DFT results

Ir(111), with a quarter layer of O in fcc hollows (2×2), surface Ir atom (bonded to H and 9 Ir; 1.2 Å below the adsorbate-free surface's top heavy atom) beside reacted CH2 (split into CH (on Ir and O) and H (on Ir)), coverage 0.98 per nm² by r²SCAN on r²SCAN+rVV10 geometries (remark: other products may be lower) -> Bader atomic charge q(Ir) in the electronic ground state 0.00 e, net Bader charge of the core-ionized iridium atom, core-hole charge included -0.19 e